DFT-HSE06 gives Ag$_2$CsCl$_3$ (No. 71) a theoretical smallest direct gap of 3.652 eV.
HISS+SOC gives BaHBrCl (Pm) (at 1 GPa) a theoretical smallest direct gap of 6.875 eV.
DFT-r2SCAN gives AgCuSO$_4$ (No. 82) a theoretical smallest direct gap of 0.831 eV.
r2SCAN+D3(BJ)+SOC predicts that In5P4Sb (Cm) has a theoretical smallest direct gap of 0.391 eV.
DFT-HSE06 predicts that zincblende AlAs (No. 216) (ε = +3% along [110], all other strain components zero) has a theoretical smallest direct gap of 2.511 eV. Measurements on unstrained AlAs (F-43m) find a smallest direct gap of 3.02 eV (298 K, at zone centre).
M06-SX gives NaZnSeH (R-3m) (+0.75% biaxial strain in the (11-20) plane) a theoretical smallest direct gap of 3.655 eV.
evGW0@r2SCAN gives 15R-ZnS a theoretical smallest direct gap of 3.770 eV. Experimentally, ZnS (zincblende, F-43m) has a band gap of 3.8 eV (direct).
HSE03 gives Al$_2$GaInN$_4$ (No. 121) a theoretical smallest direct gap of 2.912 eV.
DFT-HSE06 gives GaInZn$_4$O$_7$ (No. 194) (-3.6% (11$\bar{2}$0) biaxial strain, out-of-plane dimension fixed) a theoretical smallest direct gap of 3.001 eV.
DFT-HSE06 predicts that ZnCdMg$_2$O$_4$ (No. 115) (+1% biaxial strain parallel to (001)) has a theoretical smallest direct gap of 2.919 eV.
vdW-DF-cx gives ordered BeSe$_{0.5}$Te$_{0.5}$ (No. 122) (+2.25% (100) biaxial strain, out-of-plane dimension fixed) a theoretical smallest direct gap of 2.299 eV.
DD-PBE0 predicts that ordered In$_{0.5}$Al$_{0.5}$N (No. 156) (-1% biaxial strain parallel to (11$\bar{2}$0)) has a theoretical smallest direct gap of 2.151 eV. Measurements on In0.5Al0.5N (alloy, wurtzite, P63mc) find an optical gap of 2.56 eV (film, sputtered on sapphire, degenerate n-type 10^20-10^21 cm-3, Burstein-Moss shifted).
DFT (LDA) gives Mg$_3$Te$_2$Se (No. 71) (remark: doubtful: the gap is so narrow that the bands may be crossed or inverted) a theoretical smallest direct gap of 0.143 eV.
LDA+SOC gives Li6AsSb (P-6m2) a theoretical smallest direct gap of 1.283 eV.
DFT-r2SCAN predicts that AgRbCsSb (No. 40) (+3% (001) biaxial strain, out-of-plane dimension fixed) has a theoretical smallest direct gap of 1.375 eV.
r2SCANh predicts that CuPt-ordered In$_{0.5}$Ga$_{0.5}$P (No. 160) has a theoretical smallest direct gap of 1.587 eV. In experiments on In0.5Ga0.5P (R3m), the band gap is 1.85 eV (CuPt-ordered, 298 K, ordered alloy, smallest gap observed).
DFT-HSE06 predicts that cubic ThO$_2$ (-2.25% uniaxial strain parallel to [111]) has a theoretical smallest direct gap of 6.250 eV. Experiment gives unstrained ThO2 (Fm-3m) a band gap of 5.75 eV.
HISS gives Bi$_2$GeO$_5$ (No. 36) (+2% biaxial strain parallel to (001)) a theoretical smallest direct gap of 4.486 eV. Experiment gives Bi2GeO5 (orthorhombic, Cmc21) an optical gap of 3.35 eV (powder, nanostructure, from absorption edge near 370 nm, nanosheet microflowers, UV-vis diffuse reflectance).
DFT-HSE06 predicts that ZnCd$_4$STe$_4$ (No. 160) (-1% biaxial strain parallel to (11$\bar{2}$0)) has a theoretical smallest direct gap of 1.174 eV, an energy relative to the unstrained cell of 1.512 meV/atom and a mean in-plane stress, positive in tension of -0.758 GPa.
GW (G₀W₀@HSE06) predicts that ZnCaBr$_2$ (No. 166) has a theoretical smallest direct gap of 5.524 eV.
DFT-HSE06 gives ordered AlP$_{0.6}$As$_{0.4}$ (No. 5) a theoretical smallest direct gap of 2.609 eV.
DFT-HSE06 gives TlAsF6 (R-3) a theoretical smallest direct gap of 6.320 eV.
GW (G₀W₀@r2SCAN) gives perovskite ZnKF$_3$ (No. 221) (+1.5% biaxial strain parallel to (001)) a theoretical smallest direct gap of 9.440 eV.
PBE0 predicts that In2GaAlP3Bi (Cm) has a theoretical smallest direct gap of 1.084 eV.